First-principles data

Calculations on an ordered monolayer of the sulfonic acid C8H18O3S (R-SO3H → RSO3* + ½ H2, R = octyl) on bare Ir(111) (3.93 molecules per nm², 1 per cell) with r²SCAN+rVV10 on rev-vdW-DF2 geometries (remark: this kind of calculation missed its lab check; such changes were mostly too negative) yield a ΔWF upon coating of -0.32 eV.
Calculations on Os at the Ti position in tetragonal strontium titanium oxide (net magnetization 2 μB (q = 0), 1 μB (q = -1)) with HSE06 + one-dimensional multiphonon theory (remark: the carrier changes its orbital on the way; depends on the cell's size; may include a distortion of the host itself; such values missed their lab check badly, and real capture can be far faster) yield a σ_n (direct multiphonon, 300 K, q = 0) of 4.8e-15 cm², a σ_n (direct multiphonon, 150 K, q = 0) of 7.2e-15 cm², a σ_n (direct multiphonon, 450 K, q = 0) of 3.7e-15 cm², an electron capture coefficient C_n at 300 K by direct multiphonon capture, initial charge state 0 of 5.5e-08 cm³/s and a local Arrhenius activation energy of the electron-capture cross-section σ_n at about 300 K, trap charge 0 before capture of -0.02 eV.
Calculations on a W atom (bonded to 6 F, and to N of the surface) of intact adsorbed WF6 on bare, unpassivated (10-10) GaN (coverage = 1.01/nm2) with r²SCAN ΔSCF on r²SCAN+rVV10 geometries (remark: not checked against measurements; partly dissociated, with a bond stretched by over 18%; less sure for a transition metal in a compound) yield a W 4f7/2 initial-state shift vs. W bound to 6 F in WF6(g) of -1.51 eV.
Calculations on Ge at the [1-210](10-13) STGB in hcp Ru (tilt axis [1-210], boundary plane (10-13)) (ground-state solute position, one solute per 0.67 nm² of boundary) with r²SCAN yield a shortest Ge–Ru interatomic distance involving the solute of 2.49 Å, a Ge solute charge from Bader analysis of 0.16 e and an atomic volume of the Ge solute (Voronoi) of 14.3 Å3.
With r²SCAN + transition-state theory with a kT/h prefactor, we obtain for a Ga dangling bond (backed by three N) near the interface of SiO2 on the polar faces of Al0.25Ga0.75N (0.6 Å into the Al0.25Ga0.75N from interface 1, the metal face, (0001), of Al0.25Ga0.75N against SiO2, total charge 0, reaction: among the atoms of Ga• + H2O, a step that breaks Ga-O and O-H and forms Al-O, Ga-H, Ga-O and Ga-O) (remark: one path at one site in one model; a more direct path may be much lower; may include a change elsewhere in the stack; the reactants have a lower arrangement; not checked against measurements) a base-10 logarithm of the zero-point-corrected forward rate in s⁻¹ at 125 °C of -4.3 and a base-10 logarithm of the zero-point-corrected forward rate in s⁻¹ at 400 °C of 2.9.
Calculations on a 3-atom Re cluster on Cu(100) (unreacted with the surface) with RPBE (remark: the same calculation in r2SCAN+rVV10 missed its lab check) yield an E(heaped or upright) − E(flat-lying) of 0.61 eV.
Calculations on the reaction Ti(OiPr)4* + 4 H* (on O) → Ti vacancy holding 4 H + Ti(OiPr)4(g) at a top Ti atom (originally bonded to 5 O) on clean TiO2(110) (rutile) (surface area of 1.15 nm² per cell) with RPBE//r²SCAN+rVV10 (remark: not checked against measurements; a state may be metastable; crowded by its periodic images; sensitive to the slab's thickness) yield a desorption energy of the etching product of -0.69 eV.
Calculations on the first transition state in the aqueous cleavage of the P-O bond of PO(OH)2-OPO(OH)2 (a cluster model of phosphosilicate glass) by H3PO4 (3 further explicit waters, etchant at 1 mol/L, associative path; at this point: P-O forms and H transfer) with B3LYP-D4/C-PCM yield a d(P–O) for the bond to the leaving group of 1.581 Å, an imag. freq. (abs. value) of 118 1/cm, a bond-forming P–O distance of 1.995 Å and a bond angle between the attacking and departing groups of 86 °.